Computed values

r²SCAN+rVV10 run on tetragonal (P42/nmc) ZrO2 with Gd on 6.25% of the cation sites, Si on 3.12% of the cation sites and compensating vacancies on 1.56% of the O sites, stress-free, one quasi-random Zr29Gd2SiO63 cell finished: O effective coordination number = 3.2, mean bond distance of O to its bonded neighbours = 2.128 Å
r²SCAN+rVV10 run on Ti-substituted Pca2₁ Hf0.5Zr0.5O2, 6.25% of cation sites, (111) film at -2% biaxial strain, one quasi-random Hf15Zr15Ti2O64 cell finished: O effective coordination number = 3.4, mean bond distance of O to its bonded neighbours = 2.113 Å
r²SCAN+rVV10 run on Pb-doped m-Hf0.5Zr0.5O2 (P21/c), 6.25 cat% Pb, with 3.12% compensating O vacancies, stress-free, one quasi-random Hf15Zr15Pb2O62 cell finished: O effective coordination number = 3.3, mean bond distance of O to its bonded neighbours = 2.133 Å
r²SCAN+rVV10 run on vacancy-compensated Sc-doped Hf0.5Zr0.5O2 in the antipolar Pbca structure, 6.25% Sc on cation sites, 1.56% V_O on O sites, stress-free, one quasi-random Hf15Zr15Sc2O63 cell finished: O effective coordination number = 3.4, mean bond distance of O to its bonded neighbours = 2.136 Å
r²SCAN+rVV10 run on lanthanum-doped Hf0.5Zr0.5O2 in the polar Pca2_1 phase, La on 6.25% of cation sites with compensating V_O on 1.56% of O sites, (111) film at +3% biaxial strain, one quasi-random Hf15Zr15La2O63 cell finished: O effective coordination number = 3.2, mean bond distance of O to its bonded neighbours = 2.150 Å
r²SCAN+rVV10 run on wurtzite-structure Al0.75Sc0.25N with 6.25% anion-site occupancy by oxygen and 2.08% charge-compensating metal-site vacancies, (0001) film at -3% biaxial strain, one quasi-random Al35Sc12N45O3 cell finished: O effective coordination number = 2.8, mean bond distance of O to its bonded neighbours = 1.860 Å
r²SCAN+rVV10 run on Hf0.5Zr0.5O2 in the antipolar Pbca structure with a cation-site Si doping level of 6.25%, clamped to the polar phase's (001) plane at 0% biaxial strain, in its own lowest orientation, one quasi-random Hf15Zr15Si2O64 cell finished: O effective coordination number = 3.1, mean bond distance of O to its bonded neighbours = 2.082 Å
r²SCAN+rVV10 run on monoclinic (P21/c) Hf0.5Zr0.5O2 with Ca on 6.25% of the cation sites and compensating vacancies on 3.12% of the O sites, clamped to the polar phase's (001) plane at +2% biaxial strain, in its own lowest orientation, one quasi-random Hf15Zr15Ca2O62 cell finished: O effective coordination number = 3.4, mean bond distance of O to its bonded neighbours = 2.133 Å
r²SCAN+rVV10 run on yttrium-doped Hf0.5Zr0.5O2 in the polar Pca2_1 phase, Y on 6.25% of cation sites with compensating V_O on 1.56% of O sites, clamped to the polar phase's (001) plane at -2% biaxial strain, in its own lowest orientation, one quasi-random Hf15Zr15Y2O63 cell finished: O effective coordination number = 3.4, mean bond distance of O to its bonded neighbours = 2.137 Å
r²SCAN+rVV10 run on polar orthorhombic (Pca21) Hf0.5Zr0.5O2 with Sc on 6.25% of the cation sites and compensating vacancies on 1.56% of the O sites, (001) film at -2% biaxial strain, one quasi-random Hf15Zr15Sc2O63 cell finished: O effective coordination number = 3.4, mean bond distance of O to its bonded neighbours = 2.118 Å
r²SCAN+rVV10 run on tetragonal (P42/nmc) Hf0.75Zr0.25O2 with Sr on 6.25% of the cation sites and compensating vacancies on 3.12% of the O sites, stress-free, one quasi-random Hf23Zr7Sr2O62 cell (remark: the tetragonal cell is distorted, and is tetragonal only on average) finished: O effective coordination number = 3.4, mean bond distance of O to its bonded neighbours = 2.143 Å
r²SCAN+rVV10 run on Ca-doped m-Hf0.25Zr0.75O2 (P21/c), 3.12 cat% Ca, with 1.56% compensating O vacancies, stress-free, one quasi-random Zr24Hf7CaO63 cell finished: O effective coordination number = 3.4, mean bond distance of O to its bonded neighbours = 2.139 Å
r²SCAN+rVV10 run on aluminum and tantalum co-doped o-HfO2 (Pbcn), dopant contents 6.25% Al and 6.25% Ta of cation sites, stress-free, one quasi-random Hf28Al2Ta2O64 cell finished: O effective coordination number = 2.9, mean bond distance of O to its bonded neighbours = 2.061 Å
r²SCAN+rVV10 run on monoclinic (P21/c) Hf0.5Zr0.5O2 with Ti on 18.8% of the cation sites, stress-free, one quasi-random Hf13Zr13Ti6O64 cell finished: O effective coordination number = 3.3, mean bond distance of O to its bonded neighbours = 2.102 Å
r²SCAN+rVV10 run on Gd-doped tetragonal (P42/nmc) Hf0.5Zr0.5O2 with Gd on 12.5% of cation sites and compensating vacancies on 3.12% of O sites, clamped to the polar phase's (111) plane at 0% biaxial strain, in its own lowest orientation, one quasi-random Hf14Zr14Gd4O62 cell (remark: the tetragonal cell is distorted, and is tetragonal only on average; nearer to cubic than to tetragonal) finished: O effective coordination number = 3.5, mean bond distance of O to its bonded neighbours = 2.169 Å
r²SCAN+rVV10 run on monoclinic (P21/c) Hf0.5Zr0.5O2 with Zn on 3.12% of the cation sites and compensating vacancies on 1.56% of the O sites, clamped to the polar phase's (001) plane at 0% biaxial strain, in its own lowest orientation, one quasi-random Zr16Hf15ZnO63 cell finished: O effective coordination number = 3.4, mean bond distance of O to its bonded neighbours = 2.129 Å
r²SCAN+rVV10 run on polar orthorhombic (Pca21) HfO2 with Gd on 12.5% of the cation sites, Si on 6.25% of the cation sites and compensating vacancies on 3.12% of the O sites, stress-free, one quasi-random Hf26Gd4Si2O62 cell (remark: the polar phase is strongly distorted) finished: O effective coordination number = 2.9, mean bond distance of O to its bonded neighbours = 2.065 Å
r²SCAN+rVV10 run on Te-substituted Pca2₁ Hf0.5Zr0.5O2, 3.12% of cation sites, stress-free, one quasi-random Zr16Hf15TeO64 cell finished: O effective coordination number = 3.4, mean bond distance of O to its bonded neighbours = 2.138 Å
r²SCAN+rVV10 run on Bi-doped tetragonal (P42/nmc) Hf0.5Zr0.5O2 with Bi on 12.5% of cation sites and compensating vacancies on 3.12% of O sites, stress-free, one quasi-random Hf14Zr14Bi4O62 cell (remark: the tetragonal cell is distorted, and is tetragonal only on average) finished: O effective coordination number = 3.3, mean bond distance of O to its bonded neighbours = 2.149 Å
r²SCAN+rVV10 run on La,W co-doped antipolar orthorhombic Pbca HfO2 with 6.25% La and 3.12% W on the cation sites, stress-free, one quasi-random Hf29La2WO64 cell finished: O effective coordination number = 3.3, mean bond distance of O to its bonded neighbours = 2.131 Å
r²SCAN+rVV10 run on (Zn, O)-codoped GaN in the layered hexagonal structure (buckling fixed at zero, 4.17% cation and 4.17% anion substitution, respectively), stress-free, one quasi-random Ga46Zn2N46O2 cell finished: O effective coordination number = 3.1, mean bond distance of O to its bonded neighbours = 1.939 Å
r²SCAN+rVV10 run on antipolar Pbca Hf0.5Zr0.5O2 co-doped with 12.5% La on the cation sublattice and 6.25% F on the anion sublattice, stress-free, one quasi-random Hf14Zr14La4O60F4 cell finished: O effective coordination number = 3.3, mean bond distance of O to its bonded neighbours = 2.153 Å, F effective coordination number = 2.7, mean bond distance of F to its bonded neighbours = 2.242 Å
r²SCAN+rVV10 run on antipolar orthorhombic (Pbca) HfO2 with Al on 6.25% of the cation sites, Si on 3.12% of the cation sites and compensating vacancies on 1.56% of the O sites, stress-free, one quasi-random Hf29Al2SiO63 cell finished: O effective coordination number = 3.2, mean bond distance of O to its bonded neighbours = 2.084 Å
r²SCAN+rVV10 run on gadolinium and tantalum co-doped ZrO2, monoclinic P21/c polymorph, 6.25% and 6.25% of cation sites respectively, stress-free, one quasi-random Zr28Gd2Ta2O64 cell finished: O effective coordination number = 3.4, mean bond distance of O to its bonded neighbours = 2.141 Å